DFT results

silicon (100)-(2×1) with a single hydrogen on each dimer atom, etch step (*Si)2(*SiH)SiH + H2(g) → (*Si)(*SiH)SiH2 + *SiH (H2 breaking the Si-Si back bond), 1.18 nm² supercell; r2SCAN+rVV10; length of the new Si-H bond in the product (shorter of two) 1.48 Å; length of the new Si-H bond in the product (longer of two) 1.49 Å